First-principles data

compound; system; method; remark; base-10 logarithm of the Arrhenius A factor for reaction from the adsorbed precursor state in s⁻¹ at 250 °C; decadic logarithm of the rate coefficient in s⁻¹ for reaction out of the adsorbed state at 250 °C
clean Ru(0001); "reaction HfCp(NMe2)3 → Hf(C5H5)(NMe2)2* + NMe2* (HfCp(NMe2)3 = (cyclopentadienyl)tris(dimethylamido)hafnium) at a full inhibitor layer of N,N-dimethylaniline (bound by PhNMe2 → C8H10N* + ½ H2; 1.9 per nm²), 1.57 nm² cell, gas at 10 Pa"; transition-state theory on r2SCAN+rVV10; "not checked against measurements; from a constrained structure, not a true saddle; the inhibitors move aside, over an unknown barrier; with estimated vibrations"; 8.4; -19.2
amorphous SiO2 with 4.1 OH per 100 Å² of surface; "reaction O-[C5H13O2Si]* + HfCp2Me2 → O-Hf(C5H5)2Me* + [C5H13O2Si]Me (HfCp2Me2 = bis(cyclopentadienyl)dimethylhafnium) at a full inhibitor layer of trimethoxy(propyl)silane (bound by Si(nPr)(OMe)3 + H* → SiC5H13O2* + CH4O; 2.8 per nm²), less one molecule per cell,, 1.45 nm² cell, gas at 10 Pa"; transition-state theory on r2SCAN+rVV10; "not checked against measurements; a higher saddle may lie on the way; from a constrained structure, not a true saddle; one patch of a glass that a learned potential made; the slab has a lower form; with estimated vibrations"; 10.9; -11.4